First-principles data

With r2SCAN+D3(BJ), we obtain for PtSn2Nb2S10 in P-3m1 an a of 3.525 Å, a cell parameter along the c axis of 28.91 Å, a theoretical density of 5.012 g/cm^3, an avg. NN distance r$_{NN}$ of 2.491 Å, a smallest first-neighbour distance of tin of 2.533 Å and a d$_{max}$ from Sn to its first coordination shell of 2.533 Å.